SnSi₂O₆ in C2 by MACE-MPA-0 (machine-learned potential) → alloy formation enthalpy from the P3221 parent compounds SiO₂ and SnO₂ 5.022 meV atom⁻¹